Simulation summary

Formula & System & Functional & Remark & Result \\
\hline
interstitial N at the coincidence interface of B20 CoSi(001) with Ti(0001) & Γ = 1/1.15 atoms/nm², 6:15 interface supercell, twisted by 0°, Ti lattice strained 3.4% and -0.5% & r²SCAN & not checked against measurements; an idealized interface, with no sites tried inside the Ti; the partner has distorted; the host has moments that may be an artifact; the interface was relaxed in a higher electronic state; the conductor would break within itself first & free-surface segregation energy from an interstitial site in bulk CoSi (negative if bound) (solute on the CoSi fracture surface) -3.16 eV \\
interstitial N at the coincidence interface of B20 CoSi(001) with TiN(001) & Γ = 1/0.77 atoms/nm², 4:9 interface supercell, twisted by 0°, TiN lattice strained -2.4% and -2.4% & r²SCAN & not checked against measurements; an idealized interface, with no sites tried inside the TiN; the host has moments that may be an artifact; the interface was relaxed in a higher electronic state & free-surface segregation energy from an interstitial site in bulk CoSi (negative if bound) (solute on the CoSi fracture surface) -3.15 eV \\
interstitial H at the coincidence interface of B20 CoSi(001) with Ru(0001) & one solute atom per 0.96 nm², matched at 5:15 surface cells, rotated by 11.6°, Ru strained by 2.5% and -1.4% & r²SCAN & not checked against measurements; an idealized interface, with no sites tried inside the Ru; the host has moments that may be an artifact; the interface was relaxed in a higher electronic state; the conductor would break within itself first & free-surface segregation energy from an interstitial site in bulk CoSi (negative if bound) (solute on the Ru fracture surface) -1.53 eV \\